First-principles data

ordered Cs0.75Rb0.25Hg (space group P1, triclinic); HSE12s+SOC (remark: doubtful: it includes the strain energy of another functional's geometry); mixing energy relative to CsHg and RbHg in the P-1 structure: 2.670 meV per atom